WC predicts that hexagonal LaB2C6 (space group P6/mmm, No. 191) has an atomic volume of 12.0 A^3/atom.